Computed values

We ran r²SCAN on CaZnFe2O6 (R3, No. 146) and found that its volume is 10.1 Å³/atom.
We ran HSE06 on SnF4 (I4/mmm, No. 139) and found that its calculated least direct gap is 5.86 eV.